- GdYIr3Ga (space group R3m), at 12 GPa: DFT-PBEsol volume 16.6 Å3/atom
- Mg2YIn5O2 (space group I4/mmm): MACE-MPA-0 (machine-learned potential) (remark: doubtful: the cell and its end members may not have kept one structure) formation energy referenced to the Pm-3m phases of MgY3O and MgIn3O -103.4 meV atom⁻¹
- In2GaP3 (space group I-4m2), at 2 GPa: PBEsol0 calculated lowest direct bandgap 2.318 eV
- CaZn2P2 (space group P-3m1): HSE06@PBE calculated lowest direct bandgap 1.924 eV
- Ti3Si4 (space group I4/mmm): DFT-HSE06 volume 14.5 Å3/atom
- Nb4GaSi (space group I422): DFT-r2SCAN volume 16.7 Å3/atom
- Zr3SeTe5 (space group P3m1), ε_biax = +0.8% in the (0001) plane: r2SCAN+D3(BJ) near-Fermi-level density of states (DOS, window half-width ≈ 0.2 eV) 0.187 states/eV per atom, total energy per atom referenced to zero strain 1.257 meV atom⁻¹, average in-plane normal stress (+ tensile, − compressive) 0.809 GPa
- C2HgN2S2 (space group P21/c): MACE-MPA-0+D3(BJ) (machine-learned potential) lowest ω_opt(Γ) (< 0 if imaginary) 22.99 1/cm
- BeHgMg2S4 (space group R3m): r2SCAN+rVV10+SOC calculated energy band gap 1.73 eV
- MgAuZn2Se4 (space group I-42m), -1.2% biaxial strain in the (001) plane: DFT-HSE06 calculated energy band gap 0.00 eV
- Ca4Si2Se7S (space group Pm): r2SCANh calculated energy band gap 3.45 eV
- MgBeSn2P2As2 (space group P1), ε_biax = +1% in the (001) plane: PET-OMat-S (machine-learned potential) (remark: without LO-TO splitting) highest-frequency Γ mode without LO–TO splitting 511 1/cm
- CuHg2GaS4 (space group I-4): GAM volume 23.7 Å3/atom
- lanthanum(III) selenide (space group R-3c): DFT-r2SCAN volume 33.7 Å3/atom
- TiCu2Al (space group P4/mmm): SG4 calculated energy band gap 0.00 eV
- ScPt2Si2 (space group I4/mmm): vdW-DF-C09 near-Fermi-level density of states (DOS, window half-width ≈ 0.2 eV) 0.594 states/eV per atom